Computed values

Crystal  System  Method  Remark  Result
Hg0.1875Zn0.3125Cd0.5S/Hg0.3125Zn0.6875S0.6875Se0.3125 on GaAs(001)  -  HSE06 + spin-orbit coupling  -  electron barrier from the first layer into the second 0.135 eV; hole barrier from the first layer into the second -0.335 eV; calculated first layer's gap 1.978 eV; calculated second layer's gap 1.778 eV
P4/mmm SrNb4O6(001) on P21/m TiS3(001)  -  r²SCAN+rVV10  -  shortest distance across 2.86 Å; interface dipole -3.26 eV
film of LaRh(010) (Cmcm) on Cs2ZrCl6(110) (Fm-3m)  -  r²SCAN+rVV10  this method failed a lab check: work of separation  work of separation 0.38 J/m²
film of Bi(01-12) (R-3m) on Ti3AlN(100) (Pm-3m)  -  r²SCAN+rVV10  -  work of separation 1.70 J/m²; shortest distance across 2.93 Å; contact potential -0.13 eV
1L-SnSe/1T-TaS2  -  r²SCAN+rVV10 with HSE06 band edges  this method failed a lab check: a barrier's change between two contacts, against spectra  electron barrier 1.453 eV; hole barrier 0.092 eV
crystalline HfWC2/a-ZrO2 gate stack, with 4.5 interfacial O atoms per nm²  -  r2SCAN meta-GGA  a learned potential made the glass  work function of the parted electrode 5.184 eV
C impurity at the P site of the TiN(001)/InP(001) heterointerface  1.43×10¹⁴ cm⁻²  HSE06 hybrid DFT  the Fermi level reaches a band edge; an idealized interface; the same calculation in r2SCAN failed its lab check on Si and Ge  electron barrier 1.01 eV; hole barrier 0.34 eV
1L-SnSe/Ru(10-10)  -  r²SCAN+rVV10 with HSE06 band edges  the sheet didn't stay whole; this method failed a lab check: a barrier's change between two contacts, against spectra  electron barrier 0.388 eV; hole barrier 1.157 eV
TiN(001)/FeB-structured TiB(210) interface  -  r²SCAN+rVV10  the interface didn't stay intact  work of separation 2.14 J/m²; work of adhesion (at most twice the metal's surface energy) 2.14 J/m²; contact angle 79 degrees; spacing 1.38 Å
ThIr5(0001) (P6/mmm)/SrN2O6(111) (Pa-3) Schottky contact  -  r²SCAN+rVV10 with HSE06 band edges  this method failed a lab check: a barrier's change between two metals on one substrate  electron barrier 0.73 eV; hole barrier 5.05 eV
film of MgB2(10-11) (P6/mmm) on CaF2(110) (Fm-3m)  -  r²SCAN+rVV10  -  shortest distance across 2.00 Å; interface dipole 1.43 eV
film of ZrO2(101) (P42/nmc) on Ir(111) (Fm-3m)  -  r²SCAN+rVV10  this method missed its lab check  static permittivity of the film's bulk crystal along the normal 49.9; electronic permittivity of the film's bulk crystal along the normal 5.11
H as an interstitial at the interface of TiC(111) on 4H-SiC(0001)  3.05×10¹⁴ per cm²  HSE06 hybrid DFT  a nearly equal site gives another shift; the cell has a built-in field; a lone dopant may differ; an idealized interface; the same calculation in r2SCAN failed its lab check on Si and Ge  electron barrier 1.20 eV; hole barrier 1.94 eV
In3Cd on amorphous SiO2  -  r²SCAN with HSE06 band edges  a learned potential made the glass; doubtful  hole barrier 5.262 eV
InP(110) (F-43m)/CdSe(110) (F-43m) interface, fit 2  -  HSE06 hybrid DFT  this method missed its lab check  valence offset (film less substrate) 0.47 eV; conduction offset (film less substrate) 0.47 eV
film of Zr(0001) (P63/mmc) on Ge2Sb2Te5(0001) (P-3m1)  -  r²SCAN+rVV10  -  shortest distance across 2.76 Å; interface dipole 0.02 eV
ZrNi3/F-terminated diamond(111) metal-semiconductor junction  -  r²SCAN with HSE06 band edges  this method failed its lab check  electron barrier 0.31 eV; hole barrier 4.99 eV
Ga_(Ge,Si) at the NiSi0.5Ge0.5(010)/Si0.5Ge0.5(001) interface  1.62×10¹⁴ cm⁻²  HSE06 hybrid DFT  an idealized interface; the same calculation in r2SCAN failed its lab check  segregation energy (from the interior of Si0.5Ge0.5) -1.07 eV; segregation energy (from the interior of NiSi0.5Ge0.5) -0.02 eV; partition energy (inside NiSi0.5Ge0.5 less inside Si0.5Ge0.5) -1.05 eV; shift of the electron barrier (doped less clean) 0.03 eV
film of SrSn2As2(0001) (R-3m) on BiF3(100) (Pnma)  -  r²SCAN+rVV10  -  shortest distance across 2.94 Å; interface dipole -0.87 eV
Sn(100)/β-NaFeO2-structured LiGaO2(010) interface  -  r²SCAN+rVV10  -  spacing 2.27 Å
P-3m1 BaMg2As2(10-11) on Pnma SnSe(100)  -  r²SCAN+rVV10 with HSE06 band edges  -  valence offset (film less substrate) 0.18 eV; conduction offset (film less substrate) 0.77 eV
TiNi/6H-SiC(0001) metal-semiconductor junction  -  r²SCAN with HSE06 band edges  this method failed its lab check  electron barrier 0.83 eV; hole barrier 2.08 eV
film of NiAl(110) (Pm-3m) on BaSrTi2O6(100) (I4mm) [perovskite (110)]  -  r²SCAN+rVV10  -  shortest distance across 1.80 Å; interface dipole 1.02 eV
Fd-3m ScNi2(100) on P63/mmc VP(10-10)  -  r²SCAN+rVV10  -  work of separation 3.52 J/m²; shortest distance across 2.13 Å; contact potential -1.00 eV